Within r²SCAN+rVV10, Pnma SrTa2O6(001) on I-42d CuGaS2(110) is found to have a work of separation W_sep of 0.546 J m-2, a shortest distance across the interface of 1.92 angstrom and an interface dipole potential step ΔV of -0.679 eV.
Within r²SCAN+rVV10, an orthorhombic Ag3Sn(001)/tetragonal NbO2(100) junction (remark: this method failed a lab check: work of separation) is found to have a work of separation W_sep of 0.709 J m-2.